Simulation summary

## amorphous SiO2 with 4.1 OH/nm², reaction O-H* + Ru(tmm)(CO)3 → O-Ru(CO)3(tmm·H)* (Ru(tmm)(CO)3 = tricarbonyl(trimethylenemethane)ruthenium) at a full inhibitor layer of acetic acid (bound by AcOH + OH* → C2H3O2* + H2O; 3.4 per nm²), 1.45 nm² cell
optB88-vdW//r²SCAN+rVV10 results
remark: not checked against measurements; an unconfirmed saddle; one patch of a glass that a learned potential made; the slab has a lower form
apparent activation energy relative to the separated reactants: 0.94 eV
Ea from the adsorbed state: 1.73 eV
ETS(inhibited) − ETS(uninhibited), each at its best site: 1.04 eV